- reduced-density amorphous InGaZnO₄ (ρ = 5.24 g cm⁻³), Ga atom (bonded to 4 O; 2.89 Å from the defect) at an O vacancy holding one H (charge +1; as H on metal; the missing O was bonded to 1 In, 1 Ga and 1 Zn; nearest metals Zn at 1.9 Å, In at 2.2 Å, Zn at 2.7 Å, Ga at 2.9 Å and In at 3.2 Å): LAK on r2SCAN geometries (remark: such values missed their lab check; a learned potential made the glass) quadrupole coupling C_Q of ⁷¹Ga 26.7 MHz